Calculated properties

D019 Ti3Ga (P6_3/mmc, No. 194) (+1.5% biaxial strain in the (0001) plane, other dimensions held) was studied in r2SCANh, where its calculated E_g equals 0.00 eV.